Compound & Symmetry & Case & Theory & Remark & Maximum zone-center phonon frequency (no LO-TO splitting) [cm-1] \\
\hline
CdZnO2 & P-4m2, tetragonal & +1.5% strain applied along the [100] axis & PET-MAD-S 1.6 (machine-learned potential) & without LO-TO splitting & 495 \\